First-principles data

| Crystal | Space group | Functional | Result |
|---|---|---|---|
| orthorhombic ZrWMn | Imma, orthorhombic | DFT (r2SCAN) | elastic constant (C11) 355 GPa; elastic constant (C12) 100 GPa; elastic constant (C13) 127 GPa; elastic constant (C22) 292 GPa; elastic constant (C23) 95.2 GPa; elastic constant (C33) 253 GPa |
| tetragonal CaMnPH | P4/nmm, tetragonal | hybrid DFT (HSE06) | computed band gap 1.32 eV |
| tetragonal MnOF | P4₁2₁2, tetragonal | r2SCAN+U | electron density of states mass 0.80 m_e; effective density of conduction states at 300 K 1.8e+19 per cm³; distance to the next conduction band of its spin 1.29 eV; distance to the conduction bottom of the other spin 2.63 eV; hole mass 5.5 m_e; hole density of states mass 4.0 m_e |
| Mg3Rh2Pd | Cmmm | DFT (r2SCAN) | absorption of a small sphere in water (400 to 700 nm) 22 μm²/μm³; absorption of a small sphere in water (700 to 1350 nm) 6.3 μm²/μm³ |
| cubic GaTi₂S₄ | Fd3̄m, cubic | DFT (r2SCAN) | plasma frequency 1.08 eV; rms Fermi velocity 2.52 ×10⁵ m/s; resistivity times mean free path 107 ×10⁻¹⁶ Ω m² |
| orthorhombic YMg₂Ru | Cmcm, orthorhombic | DFT (r2SCAN) | mean Bader charge (Y) 1.43 e; mean Bader charge (Mg) 1.19 e; mean Bader charge (Ru) -3.81 e |
| hexagonal ZrTiAs₂ | P6₃mc, hexagonal | DFT (r2SCAN) | mean Bader charge (Zr) 1.63 e; mean Bader charge (Ti) 1.46 e; mean Bader charge (As) -1.55 e |
| CsTlSiF6 | P312 | r2SCAN shifted to the HSE06 gap | refractive index at long wavelengths 1.48; electronic permittivity 2.19; refractive index at 589 nm 1.50; birefringence at long wavelengths 0.009; birefringence at 589 nm 0.007; Abbe number 48 |
| orthorhombic Y₂Ir₃Ge₅ | Cmc2₁, orthorhombic | DFT (r2SCAN) | mean Bader charge (Y) 1.72 e; mean Bader charge (Ir) -1.30 e; mean Bader charge (Ge) 0.09 e |
| triclinic C₈H₄Cl₁₂CuN₆ | P1̄, triclinic | r2SCAN+rVV10 | mean Bader charge (Cu) 1.11 e; mean Bader charge (C) 0.87 e; mean Bader charge (N) -1.29 e; mean Bader charge (H) 0.42 e; mean Bader charge (Cl) -0.16 e |
| orthorhombic Y₄InGaO | Cmcm, orthorhombic | DFT (r2SCAN) | plasma frequency 1.35 eV; rms Fermi velocity 3.27 ×10⁵ m/s; resistivity times mean free path 94.8 ×10⁻¹⁶ Ω m²; lowest plasma frequency 1.18 eV; highest plasma frequency 1.61 eV; resistivity times mean free path along best axis 69.2 ×10⁻¹⁶ Ω m² |
| monoclinic Li₃LaPu₂S₆ | C2/m, monoclinic | DFT (r2SCAN) | energy of formation -1.97 eV/atom |
| orthorhombic NbCo₂Ir | Cmcm, orthorhombic | DFT (r2SCAN) | largest spin moment within a sphere 1.38 μB; best other order less best altermagnet -8.7 meV per magnetic atom |
| PrGa6 | P4/nbm | DFT (r2SCAN) | density 6.68 g/cm³ |
| C10H5ClO3 | P-1 | hybrid DFT (HSE06) | computed least direct gap 3.94 eV; computed band gap with spin-orbit coupling 3.85 eV |
| monoclinic Fr₂ReF₇ | C2/c, monoclinic | DFT (r2SCAN) | net moment 0.20 μB/atom |